monoclinic zirconium oxide, N_O-La_Zr associate, energetically preferred configuration in each charge state by DFT-HSE06 (remark: not checked against measurements) => algebraically smallest eigenvalue of Pij, the elastic dipole tensor, in the 0 charge state (positive if the crystal expands) 13.6 eV, middle principal value of the elastic dipole tensor Pij at q = 0 (positive = expands the crystal) 20.3 eV, maximum eigenvalue of the elastic dipole tensor Pij for q = 0 (positive = expansive) 27.5 eV
zinc-blende gallium(III) antimonide, Te_Sb-Ga_Sb associate, energetically preferred configuration in each charge state by DD-r²SCAN (remark: not checked against measurements) => lowest diagonal component of the elastic dipole tensor in its principal axes, for charge state -1 and a Fermi level at the valence band edge (positive if it swells the crystal) -2.1 eV, median eigenvalue of Pij for q = -1 and EF = Ev (positive = lattice expansion) -1.9 eV, most positive principal value of the elastic dipole tensor for charge state -1, Fermi level pinned at the VBM (positive for an expansive defect) -1.4 eV
wurtzite gallium mononitride, H_i-Sn_Ga associate, energetically preferred configuration in each charge state by DD-r²SCAN (remark: not checked against measurements) => algebraically smallest eigenvalue of Pij, the elastic dipole tensor, in the 0 charge state (positive if the crystal expands) 10.5 eV, middle principal value of the elastic dipole tensor Pij at q = 0 (positive = expands the crystal) 11.8 eV, maximum eigenvalue of the elastic dipole tensor Pij for q = 0 (positive = expansive) 14.2 eV
theta-Al2O3 (C2/m), interstitial Zn, in the lowest form on its migration path by DFT-HSE06 (remark: not checked against measurements) => lowest diagonal component of the elastic dipole tensor in its principal axes, for charge state +2 and a Fermi level at the valence band edge (positive if it swells the crystal) 5.5 eV, median eigenvalue of Pij for q = +2 and EF = Ev (positive = lattice expansion) 18.9 eV, most positive principal value of the elastic dipole tensor for charge state +2, Fermi level pinned at the VBM (positive for an expansive defect) 28.1 eV